First-principles data

When As on Ga's site next to B on Ga's site in zinc-blende GaAs (space group F-43m) (charge +1, spin 1/2, about Cs symmetry, nucleus: As with 1 B at 2.14 Å and 3 Ga at 2.49 Å, 3.43 Å from the atom with the most spin) is calculated with DD-PBE0 on HSE06 geometries, the eQV_zz/h at the ⁷⁵As nucleus is 32.3 MHz and the Voronoi spin population of the atom is 0.021 electrons.